First-principles data

| formula | symmetry | system | functional | result |
|---|---|---|---|---|
| MgZn2O3 | I-4m2 | +1.5% uniaxial strain along [001] | DFT (PBEsol) | lattice constant a 3.218 angstrom; lattice constant c 13.71 angstrom; mass per unit volume 4.748 g/cm3; avg. NN distance rNN 1.971 angstrom; smallest first-neighbour distance of oxygen 1.967 angstrom; maximum distance from O to its first-shell neighbors 1.979 angstrom |
| Ga4SbAs3 | P-43m | - | DFT (PBEsol) | modulus of rigidity (Hill average) 38.32 GPa; E_VRH 95.57 GPa; second-order elastic constant C11 98.90 GPa; second-order elastic constant C12 45.01 GPa; second-order elastic constant C44 48.52 GPa; Poisson's ratio from the Hill-averaged bulk and shear moduli 0.247 |